Calculations on GaAlAsP (space group Cm) with revPBE+D3(BJ) (remark: doubtful: it includes the strain energy of another functional's geometry) yield a formation energy referenced to the Cm phases of GaAlAs$_{2}$ and GaAlP$_{2}$ of 1.347 meV/atom.